{"compound": "diamond cubic elemental silicon", "system": "substitutional Au dopant, charge 0, spin 1/2, about C1 symmetry, nucleus: Si with 3 Si at 2.33 to 2.38 Å and 1 Au at 2.44 Å, 3.97 Å from the atom with the most spin", "method": "hybrid DFT (HSE06)", "remark": "not the lowest state that a search found; the ground state is unsure; the isotropic part lacks core polarization", "principal ²⁹Si hyperfine value (smallest in size) [MHz]": -52.7, "principal ²⁹Si hyperfine value (middle in size) [MHz]": -54.2, "principal ²⁹Si hyperfine value (largest in size) [MHz]": -119}
{"compound": "4H-SiC", "space_group": "P63mc", "system": "Al on Si's site next to interstitial C, 4H polytype, charge 0, spin 1/2, on the quasi-cubic site of Si, about Cs symmetry, nucleus: Si with 4 C at 1.80 to 1.86 Å, 1.8 Å from the atom with the most spin, mean of 2 alike", "method": "hybrid DFT (HSE06)", "remark": "the isotropic part lacks core polarization", "principal ²⁹Si hyperfine value (smallest in size) [MHz]": -75.3, "principal ²⁹Si hyperfine value (middle in size) [MHz]": -76.0, "principal ²⁹Si hyperfine value (largest in size) [MHz]": -111}
{"compound": "beta-trisilicon tetranitride", "system": "Au at the Si position, charge -2, spin 1/2, about C1 symmetry, nucleus: Si with 4 N at 1.65 to 1.75 Å, 3.17 Å from the atom with the most spin", "method": "hybrid DFT (HSE06)", "remark": "the isotropic part lacks core polarization", "principal ²⁹Si hyperfine value (smallest in size) [MHz]": 2.68, "principal ²⁹Si hyperfine value (middle in size) [MHz]": 4.20, "principal ²⁹Si hyperfine value (largest in size) [MHz]": 4.92}
{"compound": "alpha-quartz SiO2", "space_group": "P3221", "system": "Fe on Si's site, charge 0, spin 2, about C2 symmetry, nucleus: Si with 4 O at 1.60 to 1.62 Å, 3.2 Å from the atom with the most spin, mean of 2 alike", "method": "hybrid DFT (HSE06)", "remark": "the isotropic part lacks core polarization", "principal ²⁹Si hyperfine value (smallest in size) [MHz]": -7.46, "principal ²⁹Si hyperfine value (middle in size) [MHz]": -7.58, "principal ²⁹Si hyperfine value (largest in size) [MHz]": -10.5}